Simulation summary

With r2SCAN+SOC, we obtain for the rhombohedral CoNiCu$_{2}$(11$\bar{2}$0) surface (R$\bar{3}$m, No. 166) (3.7 Å film) a work function of 4.45 eV. With HSE06, we obtain for Nb2MoZn (P4/mmm) a density of states within about 0.4 eV of the Fermi level of 0.402 states/eV per atom. With r2SCAN, we obtain for the (11-20) surface of TaV3Ga2C2 (P3m1) (5.9 Å film) a density of states within about 0.2 eV of the Fermi level of 0.648 states/eV per atom. Calculations on a neutral manganese vacancy ($\mathrm{V_{Mn}}$) in rhombohedral Mn$_{3}$Sn$_{2}$S$_{2}$ (R$\bar{3}$m, No. 166) (28-atom cell) with PBEsol (remark: doubtful: the moment doesn't fit the electron count, so bands are partly filled on this k-mesh) yield a net spin moment of the cell of 20.81 μB and a largest spin moment on one atom of 1.980 μB. Calculations on TiVN (P4/nmm) with BLYP yield a density of states within about 0.4 eV of the Fermi level of 0.514 states/eV per atom. With r2SCAN, we obtain for potassium incorporated on the strontium sublattice ($\mathrm{K_{Sr}}$) (9-fold site) in orthorhombic Sr$_{5}$Ag$_{2}$Zn (Fmmm, No. 69) (1 in 20) a substitution energy of 0.67 eV. Calculations on gallium incorporated on the mercury sublattice ($\mathrm{Ga_{Hg}}$) in monoclinic ordered Cd$_{0.75}$Hg$_{0.25}$S (Pm, No. 6) (1 in 4) with HSE06 yield a calculated widest gap near the Fermi level of 1.653 eV and a calculated gap between filled and empty levels of 0.000 eV. With SCAN+rVV10, we obtain for Bi substituting for Sn (site 1 of 2) in a sheet of Sn3Se4 (1 in 12) (remark: doubtful: it includes the strain energy of another functional's geometry) a substitution energy of 0.19 eV. With r2SCAN+rVV10, we obtain for tetragonal CoPd$_{5}$As (P4/mmm, No. 123) a density of states within about 0.4 eV of the Fermi level of 0.421 states/eV per atom and a largest spin moment on one atom of 2.482 μB. Calculations on a neutral Ba vacancy in BaAuAl2Ge (I4mm) (25-atom cell) with MVS yield a density of states within about 0.4 eV of the Fermi level of 0.293 states/eV per atom. With r2SCAN, we obtain for a neutral neptunium vacancy ($\mathrm{V_{Np}}$) (site 1 of 2) in hexagonal NpPt$_{3}$ (P6$_{3}$/mmc, No. 194) (32-atom cell, Np-rich) (remark: doubtful: it includes the strain energy of another functional's geometry) a formation energy of 6.17 eV. Calculations on the tetragonal Y$_{4}$CSn$_{2}$(1 0 0) surface (I4/mmm, No. 139) (4.7 Å film) with PBEsol yield an electron affinity of 3.00 eV.